DFT results

Formula; System; Theory; Remark; Result
reduced-density amorphous InGaZnO4 (ρ = 5.24 g cm⁻³); "In atom (neighbours O at 2.08, 2.09, 2.10, 2.16 and 2.34 Å; nearest metal Ga at 2.99 Å; 2.96 Å from the defect) at an O vacancy holding two H (charge +1; as two H on metals; the missing O was bonded to 2 Ga and 2 Zn; nearest metals Ga at 1.8 Å, Zn at 2.1 Å, Ga at 2.7 Å, Zn at 3.0 Å and Zn at 3.6 Å)"; HSE06 on r²SCAN geometries; "a learned potential made the glass; the structure isn't a minimum in HSE06; this form is never the stable one in HSE06"; "s-projected atomic spin population (PAW sphere) -0.002 electrons; on-site p spin magnetisation within the PAW radius -0.002 electrons; d-orbital spin population in the atom's PAW sphere 0.000 electrons"
a-InGaZnO (In:Ga:Zn = 5:1:6); "H atom (neighbours Zn at 1.75 Å (which has 3 O), Zn at 1.87 Å (4 O), In at 2.24 Å (3 O); nearest O at 2.48 and 2.60 Å) at an O vacancy holding one H (charge 0; as H on metal; the missing O was bonded to 2 In and 2 Zn; nearest metals Zn at 1.9 Å, Zn at 2.1 Å, In at 2.1 Å, In at 2.3 Å and In at 3.7 Å)"; LAK on r²SCAN geometries; "a learned potential made the glass; this form is never the stable one in HSE06"; s-projected atomic spin population (PAW sphere) 0.076 electrons